Within r2SCAN + transition-state theory, an H-occupied O vacancy in amorphous In-Ga oxide with In:Ga = 1:2 (site-averaged) (remark: a learned potential made the glass; not checked against measurements) is found to have a common logarithm of the jump frequency in s⁻¹, lowest-barrier step from H on a metal to a hydroxyl group, charge +1, 100 °C of -1.7, a common logarithm of the jump frequency in s⁻¹, lowest-barrier step from H on a metal to a hydroxyl group, charge +1, 250 °C of 2.6 and a common logarithm of the jump frequency in s⁻¹, lowest-barrier step from H on a metal to a hydroxyl group, charge +1, 400 °C of 5.0.

Within HSE06 (relaxed in HSE06), an O vacancy holding two H in amorphous In-Zn oxide (In:Zn = 1:5) (E_F at the conduction band edge, referenced to half the total energies of O2 and H2) (remark: a learned potential made the glass; not checked against measurements) is found to have a formation energy standard deviation among defect sites, charge +2 of 0.41 eV and a formation energy standard deviation among defect sites, charge 0 of 0.36 eV.

A surface Si atom (bonded to 3 N, and to F of the adsorbate; 0.2 Å below the adsorbate-free surface's top heavy atom) beside reacted HF (split into F (on Si) and H (on N)) on bare β-Si3N4 (0001) surface (surface concentration Γ = 0.67 nm⁻²) was studied in r2SCAN+rVV10 (remark: the surface is metastable, as it has a lower form; other products may be lower), where its min. Si-N bond distance equals 1.70 Å, its longest Si-N bond distance equals 1.78 Å and its distance from surface Si to the bonded F atom of the adsorbate equals 1.57 Å.

Within r2SCAN-D4/SMD//B3LYP-D4, the aqueous cleavage of the Si-Si bond of SiH2(SiH3)-SiH3 (a cluster model of silicon) by HF2⁻ with NH4⁺ (3 further explicit waters, etchant at 1 mol/L, its parts already together, associative path) (remark: this method missed its lab check) is found to have a ΔG(separated reactants → reactant complex) at 25 °C of 28.1 kJ mol⁻¹, a Gibbs free energy of the first transition state (Si-F bond formation and 2 H transfers) relative to the separated reactants at 25 °C of 72.9 kJ mol⁻¹, a free energy of the adduct intermediate relative to the isolated reactants at 25 °C of 65.7 kJ mol⁻¹, a Gibbs energy ΔG of the second TS (silicon–silicon bond cleavage and hydrogen transfer) relative to the separate reactants at 25 °C of 106.5 kJ mol⁻¹ and a ΔG(separated reactants → product complex) at 25 °C of -44.0 kJ mol⁻¹.

Within LAK, Al8Mo3 (C2/m) (after r2SCAN structural relaxation, unit cell with b < a < c) (remark: its Fermi surface is small, so slight doping could change this greatly; it has a gap, or nearly one, in some functional, so may be no metal) is found to have a v_F (Fermi-surface average) of 2.63 ×10⁵ m/s.

the fragmentation Ta(NH3)F2(a) → TaF2(a) + NH3(a) on (10-11)-oriented ε-TaN with nitrogen termination was studied in harmonic transition-state theory on r2SCAN+rVV10//rev-vdW-DF2 (remark: the same calculation in rev-vdW-DF2 missed its lab check on barriers; the barrier may be too low, as DFT didn't follow the whole path), where its lg(k_fwd/s⁻¹) at 200 °C equals 8.2, its lg(k_fwd/s⁻¹) at 300 °C equals 9.0, its lg(k_fwd/s⁻¹) at 400 °C equals 9.5 and its base-10 logarithm of the per-site reverse rate constant in s⁻¹ at 300 °C and unit coverages equals 4.8.

Within rev-vdW-DF2//r2SCAN+rVV10, MoO2Cl2 adsorbed on a full inhibitor layer of butanoic acid (bound by nPrCOOH + OH* → C4H7O2* + H2O; 3.4 per nm²) on a-SiO2 (4.1 OH/nm²) (1.45 nm² periodic slab model) (remark: not checked against measurements; one patch of a glass that a learned potential made; the slab has a lower form) is found to have an E_ads of the molecule (negative = bound) of -0.63 eV.

Within PBE0-D3(BJ)//ωB97X-D3(BJ), the gas-phase dissociative ionization e⁻ + Ni(EtCp)H → Ni(EtCp)⁺ + H + 2 e⁻ (remark: not checked against measurements; a ground state's spin is unsure) is found to have a thermodynamic energy threshold E_thr at 0 K of 9.38 eV.